DFT results

According to TASK on r2SCAN+rVV10 geometries, 2H-MoTe2 (P63/mmc) with C on 2.08% of the Te sites (5.4×10²⁰ cm⁻³) (bulk layered crystal, periodic array of neutral dopants, at the undoped r2SCAN+rVV10 lattice, no spin-orbit coupling) (remark: not checked against measurements; one dopant per cell can't show mixed charge states) has a no. of free carriers per dopant (host conduction or valence band) of 0.00. At the RPBE level, O diffusion along the (10-12)[1-210] symmetric tilt grain boundary in hcp Ti (remark: the same calculation in r2SCAN missed its lab check) shows an E(substitutional O) − E(most stable O state there) of 1.84 eV. At the transition-state theory on rev-vdW-DF2//r2SCAN+rVV10 level, the reaction H2(g) + CH3* → H* + CH4(g) (exchange with a surface group; the molecule's H atom bonds to the surface group's C atom, and the rest of the molecule stays on the surface) at a surface In atom on otherwise uncovered (11-20) surface of InN (H bonded to a neighbouring N, A = 1.40 nm² per cell) (remark: not checked against measurements) shows a log10 of the number of barrier crossings per second per free site from the gas at 1 Torr, 400 °C of -5.0, a log10 of the number of barrier crossings per second per free site from the gas at 1 Torr, 550 °C of -3.6 and a log10 of the number of barrier crossings per second per free site from the gas at 1 Torr, 700 °C of -2.5. According to r2SCAN-D4//ωB97X-D3(BJ), the gas-phase dissociative electron attachment e⁻ + Ti(NHtBu)(OMe)3 → Ti(OMe)3 + NHtBu⁻ (remark: not checked against measurements) has a 0 K thermochemical threshold energy of 2.69 eV. At the rev-vdW-DF2//r2SCAN+rVV10 level, the ligand transfer F* + HCl → Cl* + HF, which hands Cl to a top Hf atom (originally bonded to 6 F) on amorphous-phase HfOF2 (1.39 nm² supercell) (remark: not checked against measurements; one site of one small amorphous model) shows an initial-state adsorption energy E_ads (negative values indicate binding) of -0.48 eV, a ΔE_rxn (separated reactants → separated products) of 0.27 eV, an energy of reaction from the isolated reactants to the adsorbed products, without desorption of 0.04 eV and a product desorption energy of 0.22 eV. At the r2SCAN on HSE06 geometries level, a Mn substitutional on Al (Mn_Al) in alpha-alumina (R-3c, no. 167) (q = +1, S = 3/2, approximately C3 symmetry) shows a total net spin on aluminum atoms of 0.03 electrons, a total net spin on manganese atoms of 2.82 electrons and a total net spin on oxygen atoms of 0.15 electrons. According to PBEsol on HSE06 geometries, Sc on Mg's site next to interstitial H in MgO (Fm-3m) (charge +1, spin 1/2, about C3v symmetry, nucleus: Mg with 6 O at 2.06 to 2.14 Å, 3.62 Å from the atom with the most spin, mean of 6 alike) (remark: this charge is never the stable one; the isotropic part lacks core polarization) has an A_iso(²⁵Mg) of -1.22 MHz and a b(²⁵Mg) = (A∥ − a)/2 of -0.15 MHz. According to r²SCAN, diffusion of the interstitial F along the Σ11 (113)[1-10] symmetric tilt grain boundary in fluorite NiSi2 (remark: not checked against measurements; some host atoms leave their sites in the lowest form) has a segregation energy of the defect from the NiSi2 lattice interior (negative = trapped at the boundary) of -2.49 eV. At the rev-vdW-DF2 level, the band of the symmetric Si-C stretch of CH3 bonded to Si (one mode per cell) at the reacting site after the step SiHMe3 → SiMe3* + H* on adsorbate-free Ir(111) (1.0 nm² surface cell) (remark: not checked against measurements; the product may have lower forms) shows an integrated IR absorption intensity per cell, polarised along the surface normal of 9.4 km/mol. According to r2SCAN-D4//ωB97X-D3(BJ), the gas-phase reaction Hf(MeCp)2(CH3)2 + SiH3OSiOSiH3 → Hf(Si(CH3)(OSiH3)2)(MeCp)2(CH3) (second reactant: a molecular model of a twofold Si, which is a silylene; surface modeled: silica) (remark: not checked against measurements) has a ΔH‡(298 K) relative to separated reactants on the singlet surface of -18.5 kJ/mol. According to HSE06//r2SCAN+rVV10, the removal of one surface atom as GeO(g) on 1.6 O per nm² adsorbed on Ge(100)-(2×1) with both atoms of every dimer singly capped by Cl (1.28 nm² supercell) (remark: not checked against measurements; a rebuilt layer, which a real surface needn't reach; an upper bound) has a minimum removal energy over the sites sampled, any ligands coming from the surface of 3.58 eV. According to rev-vdW-DF2, an ordered monolayer of the phosphonic acid C6H7O3P (R-PO(OH)2 → RPO3H* + H*, R = phenyl, H* on a surface anion) on clean h-La2O3(0001) surface (molecular coverage 4.99 nm⁻², 2 per periodic cell) (remark: this kind of calculation missed its lab check; such changes were mostly too negative; protons moved, so the layer isn't quite the equation's product; includes a rearrangement of the surface) has a coating-induced vacuum level shift without band bending of -0.41 eV. At the r2SCAN on HSE06 geometries level, Co in an interstitial position (Co_i) in silicon (charge 0, spin 1/2, about D3d symmetry, nucleus: Si with 4 Si at 2.35 to 2.36 Å, 7.05 Å from the atom with the most spin, mean of 12 alike) (remark: not HSE06's ground state) shows a site spin magnetisation (Voronoi-cell integration) of 0.000 electrons. According to RPBE on rescaled rev-vdW-DF2 geometries, H* on Al/Ru-terminated RuAl(110) (1.3 H atoms per nm², energetically preferred site) (remark: the same calculation in rev-vdW-DF2 missed its lab check on pure metals) has an adsorption energy of H relative to ½ H2(g) (negative = exothermic) of -0.55 eV. According to PBEsol on r2SCAN geometries, dissolved Sb in NbN (P-6m2) (rich limits set by the pure elements or spontaneous vacancies, ignoring other compounds) (remark: the same calculation in r2SCAN missed its lab check) has a Q (V_Nb mechanism, equilibrium, Nb-rich, from the most stable site) of 6.47 eV and a Q (V_Nb mechanism, equilibrium, N-rich, from the most stable site) of 3.80 eV. According to LC-ωPBE-D3(BJ)/SMD//B3LYP-D4, Ga–N bond oxidation in GaCl2(H2O)-NH2 (GaN cluster model) by aqueous Br2 (microsolvated by 3 additional H2O, c(etchant) = 1 mol/L, oxidation in multiple steps) (remark: this method missed its lab check; a lower path may exist; rough, as its top isn't a saddle; the metal has fewer neighbors than in many solids, so may react far more easily than its film; the metal may hold too few waters; ωB97M-V's barriers on metals are below measured ones) has a free energy of activation ΔG_act (25 °C, max. rise from reactants or any prior minimum) of 88.6 kJ/mol and a log₁₀(k_TST/s⁻¹) per bond (25 °C, [etchant] = 1 M) of -2.7.